Computed values

Task: estimate the r2SCAN on HSE06 geometries result for Ge on Si's site next to P on Si's site in beta-Si3N4 (P63/m) (charge 0, spin 1/2, about C1 symmetry, nucleus: Si with 4 N at 1.72 to 1.74 Å, 5.93 Å from the atom with the most spin) (remark: this charge is never the stable one).
Answer: spin density integrated over the atom's Voronoi cell 0.011 electrons

Q: What does ωB97M-V//ωB97X-D3(BJ) give for the vapor-phase conversion of MoOCl4 and GeH4 into MoH(O)Cl3 and GeH3Cl by exchange of ligands?
A: The Eckart κ(T) for the highest transition state at T = 100 °C is 1, the Eckart κ(T) for the highest transition state at T = 200 °C is 1, the Eckart κ(T) for the highest transition state at T = 300 °C is 1 and the Eckart κ(T) for the highest transition state at T = 400 °C is 1.